Calculated properties

r2SCAN on r2SCAN+rVV10 geometries predicts that a surface Ir atom (bonded to 9 Ir, and to O of the adsorbate; level with the adsorbate-free surface's top heavy atom; one of 2 alike) beside intact adsorbed acetylacetone (enol) on pristine Ir(111) (coverage 0.98 per nm²) has an initial-state Bader charge of Ir (no core hole) of 0.09 e, a final-state Bader charge of Ir, including the core-hole charge of -0.07 e and a range of initial-state Ir 4f7/2 core-level shifts among like atoms (max − min) of 0.20 eV.